[r2SCAN on r2SCAN+rVV10 geometries] bare MgO(100), surface Mg atom (bonded to 4 O, and to O of the adsorbate; level with the adsorbate-free surface's top heavy atom; one of 3 alike) beside intact adsorbed Mo(CO)6, coverage 0.71 per nm² (remark: a bond of the surface opens): ground-state QTAIM charge of Mg = 1.67 e, Bader charge on Mg in the core-hole state, including the charge of the hole = 2.26 e, difference between the highest and lowest initial-state Mg 2p3/2 shifts of like atoms = 0.16 eV
[r²SCAN] ZnO (space group P6_3mc) doped with 5.9×10²⁰ cm⁻³ of La replacing 1.39% of the Zn atoms, neutral dopants arranged periodically, cell fixed to the undoped r2SCAN cell (remark: not checked against measurements): mean linear strain ε_lin if the fixed-cell constraint were released = 0.336 %, relative change in lattice parameter c on relaxing the cell = 0.295 %, lattice strain perpendicular to the c axis upon cell relaxation = 0.356 %, relative change in lattice parameter per unit dopant concentration = 5.72 Å^3, calculated strain-induced band-gap shift (dopant lattice strain only) = -0.014 eV
[HSE06 ΔSCF on r2SCAN+rVV10 geometries] bare (10-10)-oriented β-Si₃N₄ surface, surface Si atom (bonded to 3 N, and to N of the adsorbate; 0.4 Å above the adsorbate-free surface's top heavy atom) beside intact adsorbed SiMe3(NMe2), adsorbed at a surface density of 0.76 × 10¹⁴ per cm² (remark: its lab check passed, but had no case like this; a bond of the surface opens): Si 2p3/2 core ionization energy (relative to the vacuum level of the surface with no adsorbate, calibrated using one experimental peak) = 107.95 eV, Si 2p3/2 core-level shift with respect to the substrate line = 0.52 eV
[HSE] wurtzite gallium nitride (P6₃mc, #186), Li-Mn pair (Li_Ga–Mn_Ga), charge -2, spin 2, about Cs symmetry, nucleus: Ga with 4 N at 1.91 to 1.95 Å, 3.22 Å from the atom with the most spin: ⁶⁹Ga quadrupolar coupling constant CQ = -8.12 MHz, electric field gradient asymmetry parameter = 0.18, net unpaired spin inside the atomic Voronoi polyhedron = 0.009 electrons, net s-electron spin within the atom's projector augmented-wave sphere = 0.003 electrons, p-projected spin magnetization within the atom's PAW sphere = 0.003 electrons, Nd↑ − Nd↓ in the atom's PAW sphere = 0.002 electrons
[HSE06//r2SCAN+rVV10] initially bare GaAs(110), after adsorbing 4.4 HCl per nm², removal of one surface atom as AsCl3(g), 1.35 nm² cell (remark: not checked against measurements; an upper bound): lowest-energy removal cost among the sites examined, any ligands taken off the surface = 5.38 eV
[r²SCAN] low quartz (silica), As-C pair (As_Si–C_Si), lowest-energy structure taken separately for each charge (remark: not checked against measurements): minimum eigenvalue of the elastic dipole tensor P(q = +1), electron chemical potential at the VBM (positive for a defect that expands the host) = -7.8 eV, second-largest principal value of the elastic dipole tensor Pij at q = +1 with the Fermi level at the valence band edge (positive sign for expansion) = -6.0 eV, highest elastic dipole principal value for the defect with charge +1, Fermi level at the top of the valence band (expansion positive) = 0.9 eV
[harmonic transition-state theory on RPBE//rev-vdW-DF2] AlH2Cp(ads) → AlH₂(ads) + C5H5(ads) on Al/Ir-terminated IrAl (110) (remark: a bond is so stretched that an adsorbate may be little more than its pieces; an adsorbate's ring lies on the surface, and has nearly left its metal; the barrier may be far too high, as the path may not begin at the reactant's lowest pose): log₁₀ of the forward rate constant kf (s⁻¹) at 200 °C = -5.0, log₁₀ of the forward rate constant kf (s⁻¹) at 300 °C = -1.9, log₁₀ of the forward rate constant kf (s⁻¹) at 400 °C = 0.2
[GGA-PBEsol] zb-ZnO:Y with Y on 4.17% of cation sites and compensating cation vacancies on 2.08%, zero external stress, random alloy modelled by one Zn₄₅Y₂O₄₈ SQS (remark: not checked against measurements): a-axis lattice constant = 4.558 Å
[r²SCAN] a-In-Zn-O (cation ratio In:Zn = 2:1), Zn atom (bonded to 5 O; 3.34 Å from the defect) at an O vacancy (charge 0; the missing O was bonded to 3 In; nearest metals In at 1.7 Å, In at 2.3 Å, In at 2.5 Å, In at 3.0 Å and In at 3.2 Å) (remark: not checked against measurements; a learned potential made the glass; the structure isn't a minimum in HSE06; with the core hole its sign may differ): initial-state ΔBE(Zn 1s) vs. the Zn mean in the defect-free film = 0.14 eV, Zn 1s binding energy shift in the initial-state approximation, relative to the same atom without the defect = 0.04 eV
[PBEsol on rescaled r2SCAN geometries] hexagonal osmium (P6₃/mmc, #194), free-standing (0001) nanofilm (thickness 1.08 nm), 5-atomic-layer slab, ordered F adsorption on the top side at a coverage of 7.7 × 10¹⁴ atoms/cm², conduction along [11-20] at 300 K (remark: not checked against measurements): ballistic conductance per unit width at E − EF = -0.2 eV = 15.3 G₀/nm, ballistic conductance per unit width at E − EF = -0.1 eV = 14.8 G₀/nm, ballistic conductance per unit width at E − EF = +0.1 eV = 16.7 G₀/nm, ballistic conductance per unit width at E − EF = +0.2 eV = 17.4 G₀/nm
[harmonic transition-state theory on RPBE//rev-vdW-DF2] reaction IrCp(CO)2* + O* → Ir(cyclo[CCHCHCHCH])(CO)2* + OH* on Ir(111) precovered with 5.0 O per nm², periodic surface cell of 1.61 square nanometres (remark: an adsorbate's ring lies on the surface, and has nearly left its metal; may be too fast, as any rise to the separated fragments isn't counted): log₁₀(k1/s⁻¹), forward step, per site with θ = 1 for each adsorbed reactant, T = 200 °C = 4.8, log₁₀(k1/s⁻¹), forward step, per site with θ = 1 for each adsorbed reactant, T = 300 °C = 6.4, log₁₀(k1/s⁻¹), forward step, per site with θ = 1 for each adsorbed reactant, T = 400 °C = 7.5
[HISS + transition-state theory with a kT/h prefactor] an O vacancy near the interface of nitrided SiO2 on the polar faces of 4H-SiC, 0.6 Å into the amorphous SiO2 from interface 2, the C face, (000-1), of 4H-SiC against nitrided SiO2, total charge 0, reaction: Si-C + H2O → Si-OH + H-C (remark: one path at one site in one model; an end point may not be fully relaxed; may include a change elsewhere in the stack; not checked against measurements): log10(k_reverse [s⁻¹]) at 125 °C, incl. ZPE = -14.8, log10(k_reverse [s⁻¹]) at 400 °C, incl. ZPE = -3.2
[PBEsol ΔSCF on r2SCAN+rVV10 geometries] fluorinated m-HfO₂(001) with 7.6 bridging F/nm², C atom (bonded to 3 H and N; one of 6 alike) of intact adsorbed HfCp(NMe2)3, adsorbed at a surface density of 0.95 × 10¹⁴ per cm² (remark: its lab check passed, but had no case like this; one of several forms of this termination; the surface is metastable, as it has a lower form): C 1s core ionization energy (relative to the vacuum level of the surface with no adsorbate, calibrated using one experimental peak) = 290.67 eV
[HISS] N vacancy near the interface of a Si₃N₄ layer on the polar faces of Al₀.₂₅Ga₀.₇₅N, 5.0 Å into the amorphous Si3N4 from interface 1, the metal face, (0001), of Al0.25Ga0.75N against Si3N4, at a site bonded to 3 Si, Fermi level at the VBM of Al0.25Ga0.75N, against N2 molecules (remark: one site in one model; includes a wider rearrangement of the stack; the carrier is trapped on other atoms nearby; not checked against measurements): formation energy, charge state +2 = -4.85 eV
[PBE0-D3(BJ)//ωB97X-D3(BJ)] gas-phase protolysis Cu(iPr-amd) + (CH3)2NNH2 → Cu(CH3N(CH3)NH) + HiPr-amd, HiPr-amd: N,N'-diisopropylacetamidine, iPr-amd: N,N'-diisopropylacetamidinate (remark: the same calculation in ωB97M-V missed its lab check on transition metals' reaction enthalpies): 298 K reaction enthalpy = 36.4 kJ/mol
[ωB97M-V//ωB97X-D3(BJ)] the gas-phase dissociation CoCp(C4H6) → Co(C4H6) + Cp, ligand: butadiene (remark: not checked against measurements; the double hybrid and the other functionals disagree; a ground state's spin is unsure): bond dissociation energy (BDE) at 0 K = 3.86 eV
[optB88-vdW//rev-vdW-DF2] the reaction SiF* → F* + Si* on Si-terminated NbSi2(10-12) precovered with 13.7 Si per nm², 1.53 nm² cell (remark: not checked against measurements; the surface itself rearranges; the layer has a lower arrangement that the search missed): reaction energy at infinite separation of the adsorbed species = -0.56 eV
[LAK on r2SCAN geometries] amorphous 3:2:1 indium-gallium-zinc oxide, O atom (bonded to 1 In, 1 Ga and 1 Zn; 3.82 Å from the defect) at interstitial H (charge +1; as a hydroxyl; nearest metals In at 2.4 Å, In at 2.6 Å, Ga at 3.0 Å, In at 3.1 Å and In at 3.3 Å) (remark: such values missed their lab check; a learned potential made the glass): ¹⁷O QCC (C_Q) = 3.39 MHz
[HSE06 (relaxed in HSE06)] interstitial O in amorphous In-Zn oxide (In:Zn = 1:2), mean over sites (remark: a learned potential made the glass; not checked against measurements, and a related check on crystals missed; the RPA puts such levels lower in energy): transition level ε(0/2−) measured down from the CBM = 0.76 eV
[HISS] an O vacancy with added N near the interface of amorphous HfO2 on amorphous Al2O3, 0.1 Å into the amorphous Al2O3 from interface 1 (remark: one site in one model; a metastable level in HSE06; the defect moves or rebonds away from this site; includes a wider rearrangement of the stack; an unsure charge correction; its depth differs with its charge; the same calculation in HSE06 missed its lab check): ε(+4/+3) − E_VBM, a-HfO₂ = 2.26 eV
[r2SCAN+rVV10] Sr adatom on a free-standing 1T-PtS₂ monolayer containing a single top-layer S vacancy, adatom arriving from the upper side, at its relaxed position: QTAIM charge of Sr = 1.56 e, local magnetic moment on the Sr atom from Hirshfeld partitioning = 0.09 μ_B, net spin magnetization = 2 μ_B, nearest-neighbour Sr–Pt distance = 3.03 Å
[HSE06 + transition-state theory with r2SCAN prefactors] interstitial H in amorphous In-Hf-O with an In/Hf atomic ratio of 5/1, N = 155 atoms, sample 4 (remark: a learned potential made the glass; the activation energy is too high, to judge by measurements on In-Ga-Zn oxides): common logarithm of the defect's effective diffusion coefficient in cm² s⁻¹, 100 °C, EF = EC, trapping at charge -1 included = -18.4, common logarithm of the defect's effective diffusion coefficient in cm² s⁻¹, 200 °C, EF = EC, trapping at charge -1 included = -14.8, common logarithm of the defect's effective diffusion coefficient in cm² s⁻¹, 300 °C, EF = EC, trapping at charge -1 included = -12.4, common logarithm of the defect's effective diffusion coefficient in cm² s⁻¹, 400 °C, EF = EC, trapping at charge -1 included = -10.7
[r2SCAN+rVV10] amorphous InGaZnO₄ surface with 6.9 OH groups per nm², band of the Ga-O stretch of OH bonded to Ga (mixed with the motion of the slab's own bonds; the higher in wavenumber of 2 such; one mode per cell) at the reacting site after the step O-H* + AlMe3 → O-AlMe2* + CH4, slab model with a cell area of 1.2 nm² (remark: not checked against measurements; one small patch, and a learned potential made the glass; the product may have lower forms): integrated IR absorption intensity per cell, polarised along the surface normal = 19 km/mol
[RPBE//rev-vdW-DF2] AlCl₃F* dissociation to AlCl₃* + F* on the (110) face of Al-terminated D0₂₃ (ZrAl3-type) ZrAl₃ (remark: this method puts whole depositions too far uphill): reaction energy at infinite separation of the adsorbed species = -0.30 eV
[r2SCAN+rVV10] Mg,Nb-codoped polar orthorhombic Hf₀.₅Zr₀.₅O₂ (Pca2₁) with 6.25% Mg and 12.5% Nb on the cation sites, zero external stress, random alloy modelled by one Hf₁₃Zr₁₃Nb₄Mg₂O₆₄ SQS: crystallographic density = 7.765 g cm⁻³, effective polar phonon frequency ω_eff = 301 cm-1
[r2SCAN+rVV10] shorted ZnO thin-film capacitor (wurtzite structure, (0001) orientation) with MoN(0001) electrodes terminated by nitrogen, 8 cation planes thick, NiAs-type MoN strained to fit the film, abrupt single-domain model, at the interface that the polarization points away from (remark: not checked against measurements; an electrode reconstructed): d_int (last cation plane of the film to first plane of the electrode) = 2.22 Å, buckling Δz of the first electrode plane = 0.08 Å, net Bader charge on the half of the electrode adjacent to the interface = -1.14 e/nm², avg. Bader charge, outermost film O = -1.05 e, maximum height of the film's O atoms above its outermost cation plane = 0.79 Å
[optB88-vdW//rev-vdW-DF2] the reaction Ru(C2H5)Cp(CO)2* → Ru(C2H4)Cp(CO)2* + H* on Ru(10-15) precovered with 4.1 C2H5 per nm², 1.69 nm² cell (remark: the same calculation in rev-vdW-DF2 missed its lab check on clean surfaces' barriers): activation energy from the adsorbed reactant = 1.06 eV
[PBEsol on r2SCAN geometries] Si0.5Ge0.5(100)-(2×1), with one Cl on each dimer atom, one impact of a neutral 25 eV Xe atom, incident along the normal, on a line that passes 0.53 Å from Cl 2.0 Å above the top and 1.22 Å from Ge at the top, slab at 0 K, at the moment of the greatest force on the projectile (remark: not checked against measurements; one trajectory, not a mean): potential energy with respect to the substrate at rest and the projectile at infinite separation = 8.34 eV
[PBEsol on rescaled r2SCAN geometries] TiN (Fm-3m), P trapped at a vacancy of N (remark: not checked against measurements; the small cell strains the interstitial, raising its energy): log₁₀ cv for 50% P trapping at 100 °C (cv in vacancies per host atom) = -90.1, log₁₀ cv for 50% P trapping at 400 °C (cv in vacancies per host atom) = -49.6, log₁₀ cv for 50% P trapping at 800 °C (cv in vacancies per host atom) = -30.8
[PBEsol on HSE06 geometries] rutile GeO2 (P42/mnm), As on Ge's site next to Si on Ge's site, charge 0, spin 1/2, about C2v symmetry, nucleus: Si with 6 O at 1.78 to 1.86 Å, part of the defect, 2.86 Å from the atom with the most spin (remark: this charge is never the stable one): net unpaired spin inside the atomic Voronoi polyhedron = 0.007 electrons
[RPBE] diamond-cubic germanium, P-O pair (P_Ge–Oᵢ), at the measured lattice, charge +1, Cs symmetry, local vibrational mode: the 3rd highest of 4: ω_harm (64-site cell, 1 k-point) = 375 cm-1
[HSE06 on r2SCAN geometries] Y atom dissolved interstitially in amorphous Ta₂O₅, charge state +3, EF at midgap, averaged over the lowest-energy site of each cell (remark: not checked against measurements; a learned potential made the glass): insertion energy relative to an isolated Y atom = -11.83 eV